{"compound": "gaseous W2(O2CCF3)4 in the saturated vapor over solid W2(O2CCF3)4", "system": "molecules joined by long bonds, space group P-1, 1 formula unit per primitive cell, hypothetical packing copied from the Mo analogue", "method": "r2SCAN+rVV10//rev-vdW-DF2", "remark": "the same calculation in rev-vdW-DF2 missed its lab check on differences between like compounds; melting and decomposition are ignored; a very soft mode may overstate the entropy and pressure", "mole fraction (at the temperature where the vapor pressure is 1 Torr)": 1}
{"compound": "gaseous Al(tmeda)H3 in the saturated vapor over solid Al(tmeda)H3", "system": "chain structure, space group P21/c, 4 formula units per primitive cell", "method": "r2SCAN-D4//rev-vdW-DF2", "remark": "the same calculation in rev-vdW-DF2 missed its lab check on differences between like compounds; melting and decomposition are ignored; this method overstates metal-organics' vapor pressures, on average over tenfold", "mole fraction (at the temperature where the vapor pressure is 1 Torr)": 1}
{"compound": "gaseous Al2(C4H7O3)2(Me)4 in the saturated vapor over solid Al2(C4H7O3)2(Me)4 (C4H7O3 has SMILES COC(=O)C(C)[O-])", "system": "molecular crystal, space group P21/c, 2 formula units per primitive cell, hypothetical packing copied from the Ga analogue", "method": "PBE0-D4//rev-vdW-DF2", "remark": "the same calculation in rev-vdW-DF2 missed its lab check on differences between like compounds; melting and decomposition are ignored; this method overstates metal-organics' vapor pressures, on average over tenfold", "mole fraction (at the temperature where the vapor pressure is 1 Torr)": 1}
{"compound": "gaseous InC4H12Sb in the saturated vapor over solid In3(C2H6Sb)3(Me)6 (C2H6Sb has SMILES [CH3][Sb-][CH3])", "system": "molecular crystal, space group P21/c, 4 formula units per primitive cell", "method": "r2SCAN+rVV10//rev-vdW-DF2", "remark": "the same calculation in rev-vdW-DF2 missed its lab check on differences between like compounds; melting and decomposition are ignored; a very soft mode may overstate the entropy and pressure", "mole fraction (at the temperature where the vapor pressure is 1 Torr)": 0.0012}
{"compound": "gaseous LaC12H42N3Si6 in the saturated vapor over solid La2(C4H14NSi2)6 (C4H14NSi2 has SMILES C[SiH](C)[N-][SiH](C)C)", "system": "molecular crystal, space group P-1, 2 formula units per primitive cell", "method": "r2SCAN-D4//rev-vdW-DF2", "remark": "the same calculation in rev-vdW-DF2 missed its lab check on differences between like compounds; melting and decomposition are ignored; this method overstates metal-organics' vapor pressures, on average over tenfold", "mole fraction (at the temperature where the vapor pressure is 1 Torr)": 1}
{"compound": "gaseous CuC10H17N2 in the saturated vapor over solid Cu2(C10H17N2)2 (C10H17N2 has SMILES CC1(C)CC2CC(C)(C)[N-]C2=N1)", "system": "molecular crystal, space group Pbca, 4 formula units per primitive cell", "method": "PBE0-D4//rev-vdW-DF2", "remark": "the same calculation in rev-vdW-DF2 missed its lab check on differences between like compounds; melting and decomposition are ignored; this method overstates metal-organics' vapor pressures, on average over tenfold", "mole fraction (at the temperature where the vapor pressure is 1 Torr)": 6.7e-23}
{"compound": "gaseous Be2B4H16 in the saturated vapor over solid Be(BH4)2", "system": "chain structure, space group I41cd, 8 formula units per primitive cell", "method": "rev-vdW-DF2", "remark": "this method missed its lab check on differences between like compounds; melting and decomposition are ignored; this functional's sublimation energies depend on the pseudopotentials", "mole fraction (at the temperature where the vapor pressure is 1 Torr)": 2.9e-05}
{"compound": "gaseous CrO2F2 in the saturated vapor over solid CrO2F2", "system": "layered structure, space group P21/c, 4 formula units per primitive cell", "method": "r2SCAN-D4//rev-vdW-DF2", "remark": "the same calculation in rev-vdW-DF2 missed its lab check on differences between like compounds; melting and decomposition are ignored; the volume may be wrong, to judge by measurements; the crystal's bond lengths may be wrong, to judge by measurements", "mole fraction (at the temperature where the vapor pressure is 1 Torr)": 1}
{"compound": "gaseous InC4H12NO in the saturated vapor over solid In2(C2H6NO)2(Me)4 (C2H6NO has SMILES CN(C)[O-])", "system": "molecular crystal, space group P21/c, 2 formula units per primitive cell, hypothetical packing copied from the Ga analogue", "method": "r2SCAN-D4//rev-vdW-DF2", "remark": "the same calculation in rev-vdW-DF2 missed its lab check on differences between like compounds; melting and decomposition are ignored; this method overstates metal-organics' vapor pressures, on average over tenfold; the real compound may be bridged, and far less volatile", "mole fraction (at the temperature where the vapor pressure is 1 Torr)": 8e-06}
{"compound": "gaseous Cu4(C3F5O2)4 in the saturated vapor over solid Cu4(C3F5O2)4 (C3F5O2 has SMILES O=C([O-])C(F)(F)C(F)(F)F)", "system": "molecular crystal, space group P-1, 2 formula units per primitive cell, an ordered model of a disordered crystal", "method": "r2SCAN-D4//rev-vdW-DF2", "remark": "the same calculation in rev-vdW-DF2 missed its lab check on differences between like compounds; melting and decomposition are ignored; this method overstates metal-organics' vapor pressures, on average over tenfold; the crystal's bond lengths may be wrong, to judge by measurements; a very soft mode may overstate the entropy and pressure", "mole fraction (at the temperature where the vapor pressure is 1 Torr)": 1}
{"compound": "gaseous Ga2I6 in the saturated vapor over solid Ga2I6", "system": "molecular crystal, space group P21/c, 2 formula units per primitive cell", "method": "PBE0-D4//rev-vdW-DF2", "remark": "the same calculation in rev-vdW-DF2 missed its lab check on differences between like compounds; melting and decomposition are ignored", "mole fraction (at the temperature where the vapor pressure is 1 Torr)": 0.022}
{"compound": "gaseous Cd2I4 in the saturated vapor over solid CdI2", "system": "layered structure, space group P-3m1, 1 formula unit per primitive cell", "method": "r2SCAN-D4//rev-vdW-DF2", "remark": "the same calculation in rev-vdW-DF2 missed its lab check on differences between like compounds; melting and decomposition are ignored", "mole fraction (at the temperature where the vapor pressure is 1 Torr)": 0.031}
{"compound": "gaseous TiC10H27N3Si in the saturated vapor over solid Ti2(C6H15NSi)2(NMe2)4 (C6H15NSi has SMILES CC[Si]([N-2])(CC)CC)", "system": "molecular crystal, space group P21/c, 2 formula units per primitive cell", "method": "r2SCAN+rVV10//rev-vdW-DF2", "remark": "the same calculation in rev-vdW-DF2 missed its lab check on differences between like compounds; melting and decomposition are ignored", "mole fraction (at the temperature where the vapor pressure is 1 Torr)": 4.9e-14}
{"compound": "gaseous GaBr3 in the saturated vapor over solid Ga2Br6", "system": "molecular crystal, space group P21/c, 2 formula units per primitive cell", "method": "PBE0-D4//rev-vdW-DF2", "remark": "the same calculation in rev-vdW-DF2 missed its lab check on differences between like compounds; melting and decomposition are ignored; a very soft mode may overstate the entropy and pressure", "mole fraction (at the temperature where the vapor pressure is 1 Torr)": 0.49}
{"compound": "gaseous Sn2Cl4 in the saturated vapor over solid SnCl2", "system": "chain structure, space group Pnma, 4 formula units per primitive cell", "method": "PBE0-D4//rev-vdW-DF2", "remark": "the same calculation in rev-vdW-DF2 missed its lab check on differences between like compounds; melting and decomposition are ignored; the crystal's vibrations may need more k-points", "mole fraction (at the temperature where the vapor pressure is 1 Torr)": 0.091}
{"compound": "gaseous Co2(CO)8 in the saturated vapor over solid Co2(CO)8", "system": "molecular crystal, space group P21/m, 4 formula units per primitive cell", "method": "r2SCAN+rVV10//rev-vdW-DF2", "remark": "the same calculation in rev-vdW-DF2 missed its lab check on differences between like compounds; melting and decomposition are ignored", "mole fraction (at the temperature where the vapor pressure is 1 Torr)": 1}